{"formula": "cubic KCl(110)/cubic Cu₂O(110) interface", "xc": "r2SCAN+rVV10", "shortest interfacial contact distance [Å]": 2.15, "interface dipole potential step ΔV [eV]": -1.67}
{"formula": "interface of β-Al₀.₂₅In₀.₂₅Ga₁.₅O₃ with β-Ga₂O₃, strained to β-Ga₂O₃ (010)", "xc": "a dielectric-dependent hybrid with spin–orbit coupling", "remark": "this method failed a lab check: barrier for holes", "valence band lineup (first layer measured from the second layer) [eV]": 0.0284}
{"formula": "cubic KCl(100)/tetragonal InGaSb₂(100) [zincblende (110)] interface, coincidence cell 2", "xc": "r2SCAN+rVV10", "work of separation [J m⁻²]": 0.226, "shortest interfacial contact distance [Å]": 2.86, "interface dipole potential step ΔV [eV]": -1.22}
{"formula": "P63mc AlN(11-20) on F-43m BeS(110)", "xc": "r2SCAN+rVV10", "work of separation [J m⁻²]": 0.828, "shortest interfacial contact distance [Å]": 1.61, "interface dipole potential step ΔV [eV]": -1.76}
{"formula": "ZrSSe/PdS₂ heterobilayer", "xc": "r2SCAN+rVV10 with HSE06 band edges", "conduction band lineup (top layer measured from the bottom layer) [eV]": -0.901}
{"formula": "cubic MgO(100)/tetragonal InPS₄(100) heterojunction", "xc": "r2SCAN+rVV10 with HSE06 band edges", "valence band lineup (film measured from the substrate) [eV]": 1.15, "conduction band lineup (film measured from the substrate) [eV]": 4.38}
{"formula": "cubic GaP(111)A/hexagonal ZnS(0001)B [4H polytype] heterojunction, coincidence cell 2", "xc": "r2SCAN+rVV10 with HSE06 band edges", "valence band lineup (film measured from the substrate) [eV]": 0.713, "conduction band lineup (film measured from the substrate) [eV]": -0.516, "lab value": "the interface of ZnS with GaP: valence band offset = 0.83 eV (GaP's edge is the higher)"}
{"formula": "GaAs(110) covered by YAs", "xc": "r2SCAN with HSE06 band edges", "remark": "this method failed a lab check: a barrier's change between two contacts on one III–V crystal; this method failed a lab check: a barrier's change between two nitrides or other such compounds on Si or Ge", "n-SBH [eV]": 0.825, "p-SBH [eV]": 0.401}
{"formula": "Sc2NbWC3H", "sg": "R-3m", "xc": "r2SCAN meta-GGA", "exothermicity of the reaction with Mg(s) [eV per Mg atom]": 0.00, "mass of Mg taken up in step 1 relative to initial sample mass [%]": 0.0}
{"formula": "cubic BaO(100)/tetragonal SrMoO₄(001) heterojunction", "xc": "r2SCAN+rVV10 with HSE06 band edges", "valence band lineup (film measured from the substrate) [eV]": 2.60, "conduction band lineup (film measured from the substrate) [eV]": 0.648}
{"formula": "amorphous SiO₂/HfO₂ gate stack with 50% B–50% Ta oxide dipole layer", "xc": "r2SCAN meta-GGA", "remark": "a learned potential made the glass", "threshold voltage shift [V]": -0.271, "change in thickness on adding the layer [Å]": 2.79, "formation energy per cation from the crystalline oxide [eV]": 0.187}
{"formula": "PbY₂HfTa₂O₁₂", "sg": "No. 13", "xc": "r2SCAN meta-GGA", "cell volume per atom [Å³ per atom]": 13}